Calculations on TiCuAl [Imma] with BEEF-vdW yield a D(E) averaged from about 0.2 eV below to about 0.2 eV above E_F of 0.727 states/eV per atom, a spin polarization around the Fermi energy of -9.19 % and a maximum spin magnetic moment on a single atom of 0.777 Bohr magnetons.
With r2SCAN+D3(BJ), we obtain for VZrPtS6 [P3m1] (cell parameters taken from HfZrPtS6) a D(E) averaged from about 0.2 eV below to about 0.2 eV above E_F of 0.340 states/eV per atom, a spin polarization around the Fermi energy of 84.63 % and a maximum spin magnetic moment on a single atom of 1.423 Bohr magnetons.
Calculations on NbTaSi2C4 [P3m1] (-2.4% strain applied along the [11-20] axis) with optB88-vdW yield a D(E) averaged from about 0.2 eV below to about 0.2 eV above E_F of 0.411 states/eV per atom, an energy difference ΔE with respect to the unstrained lattice of 7.640 meV atom⁻¹ and a uniaxial stress σ (positive in tension) of -8.183 GPa.
With PBEsol, we obtain for Y3Ir2CuAl3 [P-62m] a D(E) averaged from about 0.2 eV below to about 0.2 eV above E_F of 0.524 states/eV per atom.